Formula & Symmetry & Case & Functional & Result \\
\hline
LaNiGe$_{3}$ (lanthanum nickel germanide) & I4mm, #107 & - & DFT-LDA & heat of formation -0.70 eV per atom \\
Tl$_{2}$AgSeBr & Pnma, #62 & - & HSE06+D3 & net magnetic moment μ 0.00 μB per atom \\
trigonal Th$_{2}$BaAs$_{3}$ & #164 & (0001) surface & DFT (r2SCAN) & vacuum work function 1.83 eV \\
BaHf(BO$_{3}$)$_{2}$ & R$\bar{3}$, #148 & - & DFT (r2SCAN) & E$_{ST}$(h⁺) 0.75 eV; self-trapped hole level depth 2.02 eV \\
N-doped (10^15.4 cm⁻³) SnO$_{2}$ alloyed with 15% GeO$_{2}$ and grown at 600 °C with an anion share of 1 & - & - & r2SCAN & Fermi level E$_{F}$ at T = 300 K 1.44 eV; supersaturation expressed as a chemical potential difference 3.05 eV \\
orthorhombic nickel germanide & Pnma, #62 & interstitial H (H$_\text{i}$) & DFT (r2SCAN) & binding energy for single-H insertion -0.98 eV; relaxation volume Ω$_{rel}$ of an interstitial hydrogen atom 3.3 Å3; Δμ$_{tot}$ of the cell upon incorporation of a single H atom 0.00 μ_B \\
Tl$_{3}$BiO$_{3}$ (thallium bismuth oxide) & Cm, #8 & - & DD-r2SCANH with spin-orbit coupling & calculated energy gap 1.42 eV \\
Y$_{2}$SbTe(110) slab & P4/mmm, #123 & - & DFT (r2SCAN) & vacuum work function 3.18 eV \\
Li$_{2}$Ba$_{2}$Ge$_{3}$ (lithium barium germanide) & Cmcm, #63 & (111) slab & DFT (PBE) & vacuum work function 2.65 eV \\
YAgS$_{2}$ (yttrium silver sulfide) & Pnma, #62 & - & r2SCAN+rVV10 & cell volume per atom 22.4 Å3/atom \\
⅓ Br + ⅓ F + ⅓ N on Ge(111) & - & - & hybrid DFT (HSE06) & ionisation potential 6.15 eV; E$_{vac}$ − E$_{CBM}$ 5.40 eV \\
CdSb$_{2}$Te$_{4}$ & R$\bar{3}$m, #166 & - & r2SCAN+rVV10 & heat of formation -0.22 eV per atom \\